First-principles data

- trigonal Mg$_3$STe$_2$ (P$\bar{3}$m1, #164): vdW-DF-cx CBM effective mass 0.26 m_e